According to DFT (LDA), CaSiAs2 [I-42d, No. 122] (remark: doubtful: the cell is unstable against strain in DFT) has an elastic constant C11 of 133.5 GPa, an elastic constant C12 of 51.35 GPa, an elastic constant C13 of 36.75 GPa, an elastic constant C33 of 43.27 GPa and an elastic constant C44 of 15.88 GPa.